When SmGa in Cmcm is calculated with r2SCAN, the bare intraband plasma frequency ħω_p is 3.00 eV, the smallest principal Drude plasma energy ħω_p is 2.51 eV, the energy of the lowest plasmon mode is 13.15 eV, the total solar absorptance of an opaque surface is 52 %, the luminous transmittance of a 10 nm thick film is 35 % and the bandwidth of hyperbolic dispersion is 0.00 eV.

When Mg6RhAu5 in Cmmm is calculated with r2SCAN, the reflectance at 450 nm is 75 %, the reflectance at 550 nm is 76 %, the reflectance at 633 nm is 75 % and the reflectance at 650 nm is 76 %.

We ran r2SCAN on Ca2Ni3CuP4 in P-4m2 and found that its ρλ figure of merit along the worst transport axis is 34.8 ×10⁻¹⁶ Ω m².

When CoVTe4 in P2/m is calculated with r²SCAN+rVV10, the density of states at the Fermi level is 0.62 per eV per atom.

We ran r2SCAN on LaNi2P2 in I4/mmm and found that its absorptive part of the interband relative permittivity at 0.5 eV is 78, its absorptive part of the interband relative permittivity at 0.75 eV is 44, its absorptive part of the interband relative permittivity at 1 eV is 30, its absorptive part of the interband relative permittivity at 1.25 eV is 15, its absorptive part of the interband relative permittivity at 1.5 eV is 11 and its absorptive part of the interband relative permittivity at 2 eV is 8.9.

When V3CoRh6 in P21/m is calculated with r2SCAN, the ρλ figure of merit along the worst transport axis is 26.0 ×10⁻¹⁶ Ω m² and the spin polarization of the current is 19 %.

We ran r²SCAN shifted to the HSE06 gap on Pb2MgTeO8 in Cmmm and found that its refractive index in the long-wavelength limit is 2.17, its optical dielectric constant is 4.70, its refractive index at 589 nm is 2.40, its birefringence in the long-wavelength limit is 0.091, its double refraction for 589 nm light is 0.201 and its direct-transition absorption onset at α = 1 × 10⁴ cm⁻¹ is 2.03 eV.

When VCo in Pm-3m is calculated with r2SCAN, the density of states at the Fermi level is 0.42 per eV per atom.